When gaseous Ga(vinyl)2 (name: divinylgallium) is calculated with binary-encounter-Bethe (BEB) theory on G0W0 levels//ωB97X-D3(BJ) (remark: not checked against measurements), the electron-impact ionisation rate coefficient for Maxwellian electrons at kT = 2 eV is 7.4e-16 m³/s, the electron-impact ionisation rate coefficient for Maxwellian electrons at kT = 3 eV is 4.5e-15 m³/s, the electron-impact ionisation rate coefficient for Maxwellian electrons at kT = 5 eV is 2.4e-14 m³/s and the electron-impact ionisation rate coefficient for Maxwellian electrons at kT = 10 eV is 1.1e-13 m³/s.